{"compound": "HfWO4", "space_group": "Pmn21", "system": "(100) surface, 4.5 Å film", "method": "DFT (PBE)", "average nearest-neighbor distance [Å]": 1.962, "height difference between the highest and lowest nuclei in the film [Å]": 3.056, "separation of the closest pair of atoms [Å]": 1.879}
{"compound": "Ge2SiH", "system": "2D sheet, F-terminated in place of the outermost H", "method": "DFT (PBEsol)", "average nearest-neighbor distance [Å]": 2.047, "vertical distance between the top and bottom atoms [Å]": 10.63, "nearest-neighbor distance between a substituted site and the rest of the film [Å]": 1.617}